First-principles data

Within ωB97X-D3(BJ), gaseous SnCl4(OH2)⁻ (doublet, in loosely held pieces, anion of: aquatetrachlorotin) is found to have a shortest d(Sn–Cl) of 2.374 angstrom and a tin–oxygen distance of 4.252 angstrom. gaseous SnCl4(OH2) was studied in PBE0-D3(BJ), where its shortest Sn–Cl bond distance between the central atom and a ligand equals 2.295 angstrom, its maximum centre–ligand Sn–Cl bond distance equals 2.319 angstrom, its Sn-O bond length (central atom to ligand) equals 2.473 angstrom, its intrinsic atomic orbital charge on the central Sn equals 1.32 e and its Q_Bader of the central Sn equals 2.13 e. Within ωB97X-D3(BJ), gaseous SnCl4(NH3)⁺ (doublet, cation of: amminetetrachlorotin) is found to have a smallest tin–chlorine internuclear separation (central atom to ligand) of 2.253 angstrom, a longest center-to-ligand Sn–Cl distance of 2.506 angstrom, a tin–nitrogen distance of 2.227 angstrom, a smallest chlorine–tin–chlorine angle of 66 deg, a maximum Cl-Sn-Cl angle of 122 deg and a θ_min(Cl–Sn–N) of 90 deg. gaseous SnCl2(OMe)⁺ (singlet, cation of: dichloro(methoxo)tin) was studied in ωB97X-D3(BJ), where its smallest tin–chlorine internuclear separation (central atom to ligand) equals 2.214 angstrom, its longest center-to-ligand Sn–Cl distance equals 2.226 angstrom, its tin–oxygen distance equals 1.874 angstrom, its θ(Cl–Sn–Cl) equals 122 deg, its θ_min(Cl–Sn–O) equals 118 deg and its largest ∠Cl–Sn–O equals 120 deg. gaseous SnCl3(OtBu)⁻ (doublet, anion of: (tert-butoxo)trichlorotin) was studied in ωB97X-D3(BJ), where its smallest tin–chlorine internuclear separation (central atom to ligand) equals 2.407 angstrom, its longest center-to-ligand Sn–Cl distance equals 2.538 angstrom, its tin–oxygen distance equals 1.979 angstrom, its smallest chlorine–tin–chlorine angle equals 100 deg, its maximum Cl-Sn-Cl angle equals 149 deg and its θ_min(Cl–Sn–O) equals 94 deg. gaseous SnCl4⁻ (doublet, anion of: tin tetrachloride) was studied in ωB97X-D3(BJ), where its smallest tin–chlorine internuclear separation (central atom to ligand) equals 2.383 angstrom, its longest center-to-ligand Sn–Cl distance equals 2.497 angstrom, its smallest chlorine–tin–chlorine angle equals 100 deg and its maximum Cl-Sn-Cl angle equals 149 deg. gaseous SnCl3(OiPr)⁻ (doublet, anion of: trichloro(isopropoxo)tin) was studied in ωB97X-D3(BJ), where its smallest tin–chlorine internuclear separation (central atom to ligand) equals 2.414 angstrom, its longest center-to-ligand Sn–Cl distance equals 2.515 angstrom, its tin–oxygen distance equals 1.977 angstrom, its smallest chlorine–tin–chlorine angle equals 101 deg, its maximum Cl-Sn-Cl angle equals 149 deg and its θ_min(Cl–Sn–O) equals 94 deg. Within ωB97X-D3(BJ), gaseous SnCl3(O2CH)⁺ (doublet, rearranged, cation of: trichloro(formato)tin) is found to have a shortest d(Sn–Cl) of 2.230 angstrom and a shortest d(Sn–O) of 2.061 angstrom. gaseous SnCl4(thf)⁻ (doublet, in loosely held pieces, anion of: tetrachloro(tetrahydrofuran)tin) was studied in ωB97X-D3(BJ), where its shortest d(Sn–Cl) equals 2.383 angstrom and its tin–oxygen distance equals 5.830 angstrom. gaseous SnCl2(NCMe)⁻ (doublet, in loosely held pieces, anion of: (acetonitrile)dichlorotin) was studied in ωB97X-D3(BJ), where its shortest d(Sn–Cl) equals 2.484 angstrom and its tin–nitrogen distance equals 6.535 angstrom. gaseous SnCl3(NiPr2)⁻ (doublet, anion of: trichloro(diisopropylamido)tin) was studied in ωB97X-D3(BJ), where its smallest tin–chlorine internuclear separation (central atom to ligand) equals 2.402 angstrom, its longest center-to-ligand Sn–Cl distance equals 2.531 angstrom, its tin–nitrogen distance equals 2.035 angstrom, its smallest chlorine–tin–chlorine angle equals 96 deg, its maximum Cl-Sn-Cl angle equals 151 deg and its θ_min(Cl–Sn–N) equals 99 deg. Within ωB97X-D3(BJ), gaseous SnCl2(SMe2) (name: dichloro(dimethyl sulfide)tin) is found to have a smallest tin–chlorine internuclear separation (central atom to ligand) of 2.393 angstrom, a longest center-to-ligand Sn–Cl distance of 2.408 angstrom, a tin–sulfur distance of 2.708 angstrom, a θ(Cl–Sn–Cl) of 97 deg, a θ_min(Cl–Sn–S) of 86 deg and a largest ∠Cl–Sn–S of 88 deg.